Compound  Symmetry  Method  Remark  Formation enthalpy [eV atom⁻¹]
Nb3B4  Immm, No. 71  r2SCAN meta-GGA  -  -0.84
YZnBC  P4/nmm  r2SCAN+SOC  -  -0.42
GaB2P3  Imm2  DFT (PBEsol)  -  -0.29
RbK4AuP2  R-3m, No. 166  DFT (PBEsol)  -  -0.36
YSBr  Pmmn, No. 59  HSE06 hybrid DFT  doubtful: it includes the strain energy of another functional's geometry  -2.29
Ir7In  Fm-3m, No. 225  r2SCAN meta-GGA  -  0.02
Hf3TaCN3  P3m1, No. 156  DFT (PBEsol)  -  -1.44
MgPt6Sn  P4/mmm, No. 123  OFR2  -  -0.49
Ba2Rh2Zn  Immm, No. 71  HSE06 hybrid DFT  doubtful: it includes the strain energy of another functional's geometry  -0.37
CaMg2Se3  Immm, No. 71  r2SCAN+D3(BJ)  -  -1.75
In2Si2O7  Fd-3m  OFR2  -  -2.25
AuGaSe2  C2, No. 5  WC  -  -0.29
WNb3Se4Te4  P3m1, No. 156  r2SCAN+rVV10  -  -0.61
Au2RuBr6  R-3, No. 148  r2SCAN meta-GGA  doubtful: it includes the strain energy of another functional's geometry  -0.30
ordered Sr0.25Ca0.75S  P4/mmm, No. 123  PET-OMAD-S (machine-learned potential)  -  -2.20
Sn2Bi2STe4  R3m  mBEEF  doubtful: it includes the strain energy of another functional's geometry  -0.21